{"compound": "surface step Ta(CH3)3Cl2* + H* ⟶ Ta(CH3)2Cl2* + CH4* on TaSi2(10-12) terminated by Si", "method": "optB88-vdW//rev-vdW-DF2", "remark": "this method puts whole depositions too far uphill; the surface itself rearranges", "reaction energy relative to isolated adsorbed species, without coadsorbate interactions [eV]": -0.75}
{"compound": "HCl/In0.5Ga0.5As(110) adsorption system with a bare substrate", "system": "coverage 0.69 per nm², intact", "method": "RPBE-D3//r²SCAN+rVV10", "remark": "the same calculation in r2SCAN+rVV10 missed its lab check; the alloy is an ordered stand-in; at best metastable, as a reacted form is lower in r2SCAN+rVV10", "E_slab+ads − E_slab − E_ads,free [eV]": -0.40}
{"compound": "an adatom of O on free-standing monolayer SnO", "method": "HSE06", "remark": "not checked against measurements", "neutral defect formation energy referenced to O2 gas [eV]": -1.03, "E_form of the neutral defect, Sn-rich [eV]": 1.32, "E_form of the neutral defect, O-rich [eV]": -1.03}
{"compound": "InGaZnO4 (amorphous, 6.9 surface OH per nm²)", "system": "Si atom (in Cl5Si2; bonded to 2 Cl and Si, and to O of the surface) of reacted Si2Cl6 (split into Cl5Si2 (on O) and Cl (on Ga)), coverage 0.86 per nm²", "method": "PBEsol ΔSCF on r²SCAN+rVV10 geometries", "remark": "its lab check passed, but had no case like this; one small patch, and a learned potential made the glass; the surface is metastable, as it has a lower form; other products may be lower", "Si 2p3/2 XPS peak position on a binding-energy scale zeroed at the adsorbate-free surface's vacuum level and calibrated with one measured line [eV]": 107.25}
{"compound": "CH3N(CH3)CH2CHN(CH)CH3 on the mixed aluminum/cobalt-terminated CoAl (110) surface", "method": "r²SCAN+rVV10//rev-vdW-DF2", "remark": "the same calculation in rev-vdW-DF2 missed its lab check; the slab's lower magnetic state isn't used", "reaction energy to form it from the gases CH4, NH3 and H2 [eV]": 5.75}
{"compound": "Si (silicon)", "space_group": "Fd-3m", "system": "intrinsic stacking fault (ISF) on (111), in a short supercell", "method": "r2SCAN", "remark": "this method missed its lab check on alloys", "fault energy per unit area [mJ/m²]": 54.6}
{"compound": "borophosphosilicate glass (BPSG) with 3 B and 2 P atoms per 14 Si atoms (Si28B6P4O75 cell)", "system": "one NH3 molecule, at one cell's bottleneck, in a ring of 9 Si, 1 P and 10 O atoms, centred 2.12 Å from the nearest atom of the undisturbed glass, closest contact H to O 1.93 Å", "method": "r²SCAN on r²SCAN+rVV10 geometries", "remark": "not checked against measurements; the glass is a bond-switching model; a lower path may be missing", "permeation energy barrier ΔE_perm (top of the easiest pathway through the glass, with the free gas as zero) [eV]": 0.82, "diffusion energy barrier ΔE_diff (top of the easiest pathway through the glass, with the lowest-energy site as zero) [eV]": 1.56}
{"compound": "polar orthorhombic (Pca21) ZrO2 with Gd on 12.5% of the cation sites and Ta on 12.5% of the cation sites", "system": "stress-free, one quasi-random Zr24Gd4Ta4O64 cell, single domain, axis 1 the long one and 3 along the polarization as counted from fluorite", "method": "LDA", "remark": "not checked against measurements; uncertain, as one strain is very soft", "piezoelectric tensor component d33 [pm/V]": -4.7, "piezoelectric tensor component d31 [pm/V]": -1.2, "piezoelectric tensor component d32 [pm/V]": -2.4, "piezoelectric tensor component d15 [pm/V]": -2.1, "piezoelectric tensor component d24 [pm/V]": 10.4}
{"compound": "m-zirconia", "system": "Mn-on-Zr substitution (Mn_Zr)", "method": "DD-RSH-CAM", "remark": "less sure for a partly filled d or f shell; a charge may not be stable; this method missed its lab check", "donor level (+/0) above Ev [eV]": 1.63, "donor level (+/0) below Ec [eV]": 4.66, "acceptor level (0/-) above Ev [eV]": 1.73, "acceptor level (0/-) below Ec [eV]": 4.56}
{"compound": "reaction SF3Cl(g) → SF3(g) + Cl(g)", "method": "CCSD(T)//ωB97X-D3(BJ)", "remark": "not checked against measurements", "BDE at 0 K [eV]": 2.38}
{"compound": "AlH3F* → AlH3* + F* on Al/Ir-terminated IrAl(110)", "method": "harmonic transition-state theory on RPBE//rev-vdW-DF2", "remark": "a bond is so stretched that an adsorbate may be little more than its pieces", "log10 of the reverse rate coefficient in s⁻¹ per surface site at 300 °C, for unit coverages of the reacting species": 9.5}
{"compound": "the reaction chain-C6* → CCCCC* + C* on Al-terminated γ-TiAl(110)", "system": "chain-C6: a chain of bare carbon atoms", "method": "harmonic transition-state theory on optB88-vdW//rev-vdW-DF2", "remark": "the same calculation in rev-vdW-DF2 missed its lab check on barriers; the surface itself rearranges; a much lower path may exist", "log10 k_fwd (s⁻¹) at 200 °C": -1.1, "log10 k_fwd (s⁻¹) at 300 °C": 1.5, "log10 k_fwd (s⁻¹) at 400 °C": 3.2, "log10 of the reverse rate coefficient in s⁻¹ per surface site at 300 °C, for unit coverages of the reacting species": -1.0}
{"compound": "2H-phase MoSe2 (P63/mmc) with 3.12% V-for-Mo substitution (dopant concentration 5.0×10²⁰ cm⁻³)", "system": "bulk layered crystal, periodic array of neutral dopants, at the undoped r2SCAN+rVV10 lattice, no spin-orbit coupling", "method": "TASK on r²SCAN+rVV10 geometries", "remark": "the same calculation in HSE06 missed its lab check", "calculated bandgap shift upon doping, measured between the host-like band edges [eV]": -0.046}
{"compound": "amorphous Ga-Zn oxide (Ga:Zn = 1:2)", "system": "Zn atom (bonded to 4 O; 3.67 Å from the defect) at interstitial H (charge +1; as a hydroxyl; nearest metals Zn at 2.5 Å, Zn at 2.5 Å, Zn at 2.5 Å, Zn at 2.9 Å and Ga at 2.9 Å)", "method": "HSE06 on r²SCAN geometries", "remark": "such values missed their lab check; a learned potential made the glass", "⁶⁷Zn NMR quadrupolar coupling parameter C_Q [MHz]": -24.8}
{"compound": "1,2,4-triazole adsorbed on dried amorphous SiO2, with strained, exposed Si and 1.4 free OH per nm²", "system": "coverage 0.69 per nm², intact", "method": "r²SCAN+rVV10", "remark": "one small patch, and a learned potential made the glass; the surface is metastable, as it has a lower form", "sum of the net atomic Bader charges over the adsorbate [e]": 0.06, "vacuum level shift ΔE_vac due to adsorption [eV]": -1.19}
{"compound": "gas-phase reaction WCl2(OH)4 → WCl(OH)4 + Cl", "method": "a collision-limit estimate on PBE0-D3(BJ)", "remark": "not checked against measurements", "log10 of an upper bound on the high-pressure rate constant in s⁻¹ at 200 °C": -11.9, "log10 of an upper bound on the high-pressure rate constant in s⁻¹ at 300 °C": -6.9, "log10 of an upper bound on the high-pressure rate constant in s⁻¹ at 400 °C": -3.4}
{"compound": "beta-silicon nitride", "system": "Rh-on-Si substitution (Rh_Si), net spin 1 μB at charge 0 and 2 μB at charge -1", "method": "DD-r²SCAN", "acceptor level (0/-) above Ev [eV]": 2.50, "acceptor level (0/-) below Ec [eV]": 4.45}
{"compound": "amorphous Ga-Zn-O with Ga:Zn = 1:1", "system": "Ga atom (neighbours O at 1.82, 1.84, 1.84 and 1.95 Å; nearest metal Ga at 2.89 Å; 3.9 Å from the defect) at an O vacancy (charge +1; the missing O was bonded to 2 Ga and 1 Zn; nearest metals Ga at 1.8 Å, Zn at 2.0 Å, Ga at 2.7 Å, Ga at 3.5 Å and Ga at 3.6 Å)", "method": "LAK on r²SCAN geometries", "remark": "not checked against measurements; a learned potential made the glass; the isotropic part lacks core polarization; this form is never the stable one in HSE06", "isotropic hyperfine parameter for ⁶⁹Ga [MHz]": 14.9, "⁶⁹Ga principal HFCC (smallest in magnitude) [MHz]": 14.2, "⁶⁹Ga hyperfine principal value (intermediate in magnitude) [MHz]": 15.0, "⁶⁹Ga hyperfine principal value (largest in magnitude) [MHz]": 15.5}
{"compound": "3C-silicon carbide", "space_group": "F-43m", "system": "Zn-on-Si substitution (Zn_Si), neutral, 2 unpaired electrons", "method": "PBEsol (partly with r²SCAN force constants) + T-matrix and Boltzmann transport", "remark": "the same calculation in r2SCAN missed its lab check; leaves out scattering by the defect's spin or reorientation; may not be converged in the phonon mesh; rough, as it's largely extrapolated to long waves; rough, as its spin state depends on the k-points", "lattice part of the thermal conductivity at 300 K with 1 × 10²¹ defects per cm³ [W/m·K]": 68.6}
{"compound": "wurtzite GaN", "space_group": "P63mc", "system": "vacancy of N next to interstitial H, charge +1, spin 1/2, about Cs symmetry, nucleus: N with 4 Ga at 1.90 to 1.96 Å, 3.89 Å from the atom with the most spin, mean of 2 alike", "method": "HSE06", "remark": "this charge is never the stable one", "a_iso(¹⁴N) [MHz]": 3.49, "b(¹⁴N) in A∥ = a + 2b [MHz]": 0.34, "CQ(¹⁴N) [MHz]": 0.23, "EFG asymmetry (Vxx − Vyy)/Vzz": 0.37, "net spin within the atom's Voronoi cell [electrons]": 0.006, "s-orbital spin population in the atom's PAW sphere [electrons]": 0.001}
{"compound": "gaseous MoOCl", "system": "name: chlorooxomolybdenum", "method": "binary-encounter-Bethe (BEB) theory on Hartree-Fock orbitals with an ωB97M-V threshold", "remark": "not checked against measurements; Hartree-Fock's electronic state may differ from DFT's", "kiz (Maxwellian, Te = 2 eV) [m³/s]": 2.5e-16, "kiz (Maxwellian, Te = 3 eV) [m³/s]": 1.9e-15, "kiz (Maxwellian, Te = 5 eV) [m³/s]": 1.2e-14, "kiz (Maxwellian, Te = 10 eV) [m³/s]": 6.1e-14}
{"compound": "gas-phase reaction TaH5 + HF → TaH4F + H2", "method": "PBE0-D3(BJ)", "reaction enthalpy at 298 K [kJ mol⁻¹]": -215.4, "ΔrS(298 K, 1 bar) [J/(mol K)]": -15}
{"compound": "NiAl (nickel monoaluminide)", "space_group": "Pm-3m", "system": "substitutional Nb on the Al sublattice at an anti-phase boundary on (112), with a shift of 1/2[11-1]", "method": "r2SCAN", "Bader charge on Nb at the site closest to the fault plane [e]": 0.78, "dNN(Nb), site closest to fault plane [Å]": 2.478, "Bader charge on Nb in the bulk-like region far from the fault [e]": 1.11, "distance between Nb and its closest neighboring atom, far from the fault [Å]": 2.504, "relaxation volume at a bulk-like site far from the fault plane [Å^3]": 7.1}
{"compound": "conversion of adsorbed CH2NC(CH3)NC and adsorbed oxygen into adsorbed CHNC(CH3)NC and adsorbed OH on Rh(111)", "method": "harmonic transition-state theory on r²SCAN+rVV10//rev-vdW-DF2", "remark": "the same calculation in rev-vdW-DF2 missed its lab check on barriers; the slab's lower magnetic state isn't used", "lg(kf/s⁻¹) at 200 °C, site-normalised, unit coverages": 2.4, "lg(kf/s⁻¹) at 300 °C, site-normalised, unit coverages": 4.2, "lg(kf/s⁻¹) at 400 °C, site-normalised, unit coverages": 5.5, "log10 of the reverse rate coefficient in s⁻¹ per surface site at 300 °C, for unit coverages of the reacting species": 3.0}